- baddeleyite-type hafnium oxide, N(O)–N(O) center, on the O site with 3 Hf neighbours at a mean 2.08 Å and the O site with 3 Hf neighbours at a mean 2.08 Å, net spin 1 μB at charge +3 and 2 μB at charge +2, in a metastable form at charge +2: DFT-HSE06 (remark: it has rearranged away from the named sites; such barriers missed their lab check, and real ones can be far lower) classical capture barrier from the configuration-coordinate curves (electron capture at charge +3) 1.22 eV, Marcus capture barrier (electron capture at charge +3) 0.64 eV
- wurtzite zinc oxide, Vac(Zn)–In(Zn) center, net spin 1 μB at charge 0 and 0 μB at charge -1: DFT-HSE06 (remark: such barriers missed their lab check, and real ones can be far lower) classical capture barrier from the configuration-coordinate curves (electron capture at charge 0) 0.17 eV, Marcus capture barrier (electron capture at charge 0) 0.36 eV, Marcus capture barrier (hole capture at charge -1) 0.00 eV
- HfZrO4 (Pc), Sr on Hf's site, net spin 1 μB at charge +1 and 0 μB at charge 0: DFT-r2SCAN (remark: the same atoms are lower as another defect; such barriers missed their lab check, and real ones can be far lower) classical capture barrier from the configuration-coordinate curves (electron capture at charge +1) 1.51 eV
- beta-silicon nitride, Tc(Si), net spin 1 μB at charge 0 and 0 μB at charge -1: DFT-r2SCAN (remark: such barriers missed their lab check, and real ones can be far lower) classical capture barrier from the configuration-coordinate curves (electron capture at charge 0) 1.24 eV, Marcus capture barrier (electron capture at charge 0) 1.19 eV, Marcus capture barrier (hole capture at charge -1) 1.54 eV
- silicon-I, Li(i)–Au(Si) center, net spin 2 μB at charge 0 and 1 μB at charge -1: DD-r²SCAN (remark: the spin is unsure; the carrier changes its orbital on the way; from an extrapolated curve; such barriers missed their lab check, and real ones can be far lower) classical capture barrier from the configuration-coordinate curves (hole capture at charge -1) 1.02 eV
- zincblende gallium arsenide, Vac(As)–Te(As) center, net spin 1 μB at charge +1 and 0 μB at charge 0: DFT-r2SCAN (remark: one charge is never the lowest (negative U); one vibration describes it poorly; from an extrapolated curve; such barriers missed their lab check, and real ones can be far lower) classical capture barrier from the configuration-coordinate curves (hole capture at charge 0) 0.05 eV, Marcus capture barrier (hole capture at charge 0) 0.03 eV
- monoclinic gallium oxide, Vac(Ga)–S(O) center, on the Ga site with 4 O neighbours at a mean 1.84 Å and the O site with 3 Ga neighbours at a mean 1.91 Å, net spin 0 μB at charge -1 and 1 μB at charge -2, in a metastable form at charge -1: DFT-HSE06 (remark: the same atoms are lower as another defect; a lower electronic state was found; one charge is never the lowest (negative U); one vibration describes it poorly; the host also self-traps holes; such barriers missed their lab check, and real ones can be far lower) classical capture barrier from the configuration-coordinate curves (hole capture at charge -2) 0.17 eV
- HfSiO4 (hafnium silicate) (No. 141), Zn(Hf), net spin 2 μB at charge +2 and 1 μB at charge +1: DFT-HSE06 (remark: the same atoms are lower as another defect; such barriers missed their lab check, and real ones can be far lower) classical capture barrier from the configuration-coordinate curves (hole capture at charge +1) 0.24 eV
- tetragonal SrTiO3 (I4/mcm), Rh on Ti's site, net spin 1 μB at charge 0 and 0 μB at charge -1: DFT-r2SCAN (remark: the carrier changes its orbital on the way; depends on the cell's size; may include a distortion of the host itself; from an extrapolated curve; such barriers missed their lab check, and real ones can be far lower) classical capture barrier from the configuration-coordinate curves (hole capture at charge -1) 0.00 eV
- 4H-silicon carbide (No. 186), Sc(Si)–O(C) center, on the hexagonal site of C and the quasi-cubic site of Si, net spin 1 μB at charge 0 and 0 μB at charge -1: HISS (remark: such barriers missed their lab check, and real ones can be far lower) classical capture barrier from the configuration-coordinate curves (electron capture at charge 0) 0.00 eV, Marcus capture barrier (electron capture at charge 0) 0.00 eV, Marcus capture barrier (hole capture at charge -1) 1.95 eV
- alpha-quartz silica (No. 154), Zr(Si)–S(O) center, net spin 1 μB at charge +3 and 0 μB at charge +2, in a metastable form at charge +2: HISS (remark: it has rearranged away from the named sites; an unsure charge correction; one vibration describes it poorly; such barriers missed their lab check, and real ones can be far lower) classical capture barrier from the configuration-coordinate curves (hole capture at charge +2) 0.02 eV, Marcus capture barrier (hole capture at charge +2) 0.00 eV
- α-alumina, Fe(i), net spin 2 μB at charge +4 and 1 μB at charge +3: HISS (remark: an unsure charge correction; such barriers missed their lab check, and real ones can be far lower) classical capture barrier from the configuration-coordinate curves (hole capture at charge +3) 0.10 eV, Marcus capture barrier (hole capture at charge +3) 0.10 eV
- anatase TiO2 (I41/amd), N on O's site, net spin 1 μB at charge +2 and 0 μB at charge +1, in a metastable form at charge +1: DFT-r2SCAN (remark: one charge is never the lowest (negative U); it has rearranged away from the named sites; a lower electronic state was found; one vibration describes it poorly; such barriers missed their lab check, and real ones can be far lower) classical capture barrier from the configuration-coordinate curves (electron capture at charge +2) 0.13 eV, Marcus capture barrier (electron capture at charge +2) 0.09 eV
- cubic yttria (Ia-3), Mn dopant on an Y site, on Y bonded to 6 O at 2.28 Å on average, magnetization 3 μB per cell at charge +1 and 4 μB per cell at charge 0: HISS (remark: the host also self-traps holes; such barriers missed their lab check, and real ones can be far lower) classical capture barrier from the configuration-coordinate curves (hole capture at charge 0) 0.07 eV, Marcus capture barrier (hole capture at charge 0) 0.03 eV
- wurtzite gallium nitride, H(i)–Sn(Ga) center, net spin 0 μB at charge +2 and 1 μB at charge +1, in a metastable form at charge +2: HISS (remark: one charge is never the lowest (negative U); the pair isn't bound at some charges; one vibration describes it poorly; from an extrapolated curve; such barriers missed their lab check, and real ones can be far lower) classical capture barrier from the configuration-coordinate curves (electron capture at charge +2) 0.15 eV, Marcus capture barrier (electron capture at charge +2) 0.03 eV, Marcus capture barrier (hole capture at charge +1) 0.18 eV
- monoclinic ZrO2 (P21/c), Au on Zr's site, net spin 1 μB at charge -4 and 0 μB at charge -5: DFT-r2SCAN (remark: it has rearranged away from the named sites; one charge is never the lowest (negative U); an unsure charge correction; the host also self-traps holes; such barriers missed their lab check, and real ones can be far lower) classical capture barrier from the configuration-coordinate curves (hole capture at charge -5) 2.06 eV, Marcus capture barrier (hole capture at charge -5) 0.82 eV
- rhombohedral lanthanum aluminate (No. 167), Cu(Al), net spin 1 μB at charge -1 and 0 μB at charge -2: HISS (remark: such barriers missed their lab check, and real ones can be far lower) classical capture barrier from the configuration-coordinate curves (electron capture at charge -1) 0.00 eV, Marcus capture barrier (electron capture at charge -1) 0.00 eV
- zincblende cadmium telluride (No. 216), Os(Cd), net spin 1 μB at charge +1 and 2 μB at charge 0: DFT-HSE06 (remark: the spin is unsure; from an extrapolated curve; such barriers missed their lab check, and real ones can be far lower) classical capture barrier from the configuration-coordinate curves (electron capture at charge +1) 0.15 eV, classical capture barrier from the configuration-coordinate curves (hole capture at charge 0) 0.58 eV
- diamond (carbon), Vac(C)–S(C) center, net spin 1 μB at charge -1 and 0 μB at charge -2: DD-r²SCAN (remark: such barriers missed their lab check, and real ones can be far lower) classical capture barrier from the configuration-coordinate curves (electron capture at charge -1) 0.63 eV, Marcus capture barrier (electron capture at charge -1) 0.57 eV
- bixbyite In2O3 (Ia-3), As on O's site, net spin 1 μB at charge +2 and 0 μB at charge +1: DFT-HSE06 (remark: it has rearranged away from the named sites; one charge is never the lowest (negative U); such barriers missed their lab check, and real ones can be far lower) classical capture barrier from the configuration-coordinate curves (electron capture at charge +2) 0.03 eV, Marcus capture barrier (electron capture at charge +2) 0.03 eV
- InGaZnO4 (IGZO) (No. 10), W(In)–Hf(In) center, with its cations ordered, on the In site with 6 O neighbours at a mean 2.19 Å and the In site with 6 O neighbours at a mean 2.19 Å, net spin 1 μB at charge +3 and 2 μB at charge +2, in a metastable form at charge +2: DD-r²SCAN (remark: the pair isn't bound at some charges; from an extrapolated curve; such barriers missed their lab check, and real ones can be far lower) classical capture barrier from the configuration-coordinate curves (electron capture at charge +3) 0.00 eV, classical capture barrier from the configuration-coordinate curves (hole capture at charge +2) 1.05 eV
- Cu2O (Pn-3m), interstitial H, net spin 0 μB at charge +1 and 1 μB at charge 0, in a metastable form at charge 0: DFT-r2SCAN (remark: one vibration describes it poorly; such barriers missed their lab check, and real ones can be far lower) classical capture barrier from the configuration-coordinate curves (hole capture at charge 0) 0.00 eV
- MgO (magnesium oxide) (No. 225), N(O), net spin 0 μB at charge +3 and 1 μB at charge +2: DD-r²SCAN (remark: it has rearranged away from the named sites; a lower electronic state was found; one charge is never the lowest (negative U); the carrier changes its orbital on the way; one vibration describes it poorly; from an extrapolated curve; such barriers missed their lab check, and real ones can be far lower) classical capture barrier from the configuration-coordinate curves (electron capture at charge +3) 0.43 eV
- rutile tin dioxide, Y(Sn), net spin 1 μB at charge 0 and 0 μB at charge -1: DD-r²SCAN (remark: such barriers missed their lab check, and real ones can be far lower) classical capture barrier from the configuration-coordinate curves (electron capture at charge 0) 0.36 eV
- wurtzite aluminum nitride (No. 186), Cr(Al), net spin 4 μB at charge -1 and 5 μB at charge -2: DFT-HSE06 (remark: such barriers missed their lab check, and real ones can be far lower) classical capture barrier from the configuration-coordinate curves (electron capture at charge -1) 0.01 eV, Marcus capture barrier (electron capture at charge -1) 0.02 eV
- zincblende zinc sulfide, Au(Zn), net spin 2 μB at charge +1 and 1 μB at charge 0: HISS (remark: from an extrapolated curve; such barriers missed their lab check, and real ones can be far lower) classical capture barrier from the configuration-coordinate curves (hole capture at charge 0) 0.01 eV
- zincblende gallium phosphide (No. 216), Ga(P), net spin 1 μB at charge -1 and 0 μB at charge -2: DD-r²SCAN (remark: such barriers missed their lab check, and real ones can be far lower) classical capture barrier from the configuration-coordinate curves (electron capture at charge -1) 0.54 eV, Marcus capture barrier (electron capture at charge -1) 0.66 eV, Marcus capture barrier (hole capture at charge -2) 0.86 eV
- rutile GeO2 (P42/mnm), Cu on Ge's site, net spin 3 μB at charge 0 and 2 μB at charge -1: DD-r²SCAN (remark: such barriers missed their lab check, and real ones can be far lower) classical capture barrier from the configuration-coordinate curves (electron capture at charge 0) 1.96 eV
- CaF2 (Fm-3m), La on Ca's site, net spin 1 μB at charge 0 and 0 μB at charge -1, in a metastable form at charge 0: HISS (remark: a lower electronic state was found; such barriers missed their lab check, and real ones can be far lower) classical capture barrier from the configuration-coordinate curves (electron capture at charge 0) 0.01 eV, Marcus capture barrier (electron capture at charge 0) 0.01 eV
- c-boron nitride, N(i), net spin 1 μB at charge 0 and 0 μB at charge -1: DFT-r2SCAN (remark: the carrier changes its orbital on the way; such barriers missed their lab check, and real ones can be far lower) classical capture barrier from the configuration-coordinate curves (electron capture at charge 0) 0.85 eV, Marcus capture barrier (electron capture at charge 0) 0.88 eV, Marcus capture barrier (hole capture at charge -1) 1.69 eV
- zincblende indium phosphide (No. 216), Nb(In), net spin 0 μB at charge +2 and 1 μB at charge +1: DFT-r2SCAN (remark: from an extrapolated curve; such barriers missed their lab check, and real ones can be far lower) classical capture barrier from the configuration-coordinate curves (electron capture at charge +2) 1.02 eV
- zircon-type ZrSiO4, Y(Zr), net spin 2 μB at charge +1 and 1 μB at charge 0: DFT-HSE06 (remark: from an extrapolated curve; such barriers missed their lab check, and real ones can be far lower) classical capture barrier from the configuration-coordinate curves (hole capture at charge 0) 0.20 eV, Marcus capture barrier (hole capture at charge 0) 0.24 eV